* amorphous Al2O3, reaction Al-O + H2O → Al-OH + H-O of one molecule with one Al-O bond, at one 1.78 Å bond picked as typical, with the attacked Al bonded to 5 O, and the leaving O to 3 Al at angles of 129° and 136° to the bond, at the transition state: r²SCAN+rVV10 (remark: a learned potential made the glass; other bonds change too; the attacked bond doesn't fully break; a higher saddle may lie on the way) net charge on the attacked Al by Bader partitioning 2.52 e, net atomic charge of the leaving O from Bader analysis -1.59 e, QTAIM charge of the molecule's O atom -1.47 e, Bader charge q(H) of the transferred atom 0.64 e